HfTi8 (space group I4/mmm) | DFT-r2SCAN | shortest Ti–Ti distance: 2.86 angstrom | shortest Hf–Ti bond length: 2.96 angstrom
SrIn2Sn (space group P21/m) | DFT-r2SCAN | shortest In–In distance: 2.84 angstrom | shortest In–Sn bond length: 2.88 angstrom | shortest Sr–In bond length: 3.41 angstrom
As3Cs5Ge (space group Pnma) | r2SCAN+rVV10 | shortest Ge–As bond length: 2.36 angstrom | shortest Cs–As bond length: 3.54 angstrom | shortest Cs–Cs distance: 3.73 angstrom
Cu2GaMg3 (space group Fd-3m) | DFT-r2SCAN | shortest Cu–Ga bond length: 2.51 angstrom | shortest Mg–Cu bond length: 2.79 angstrom
BiGaPd2 (space group Pmmn) | DFT-r2SCAN | shortest Pd–Ga bond length: 2.52 angstrom | shortest Pd–Bi bond length: 2.88 angstrom
KCoH3 (space group P63/mmc) | DFT-r2SCAN | shortest Co–H bond length: 1.68 angstrom | shortest K–H bond length: 2.82 angstrom
Hf3SnC (space group Cmcm) | DFT-r2SCAN | shortest Hf–C bond length: 2.27 angstrom | shortest Hf–Sn bond length: 2.97 angstrom
InLa3Ni (space group C2/m) | DFT-r2SCAN | shortest La–Ni bond length: 2.68 angstrom | shortest In–In distance: 2.92 angstrom | shortest La–In bond length: 3.26 angstrom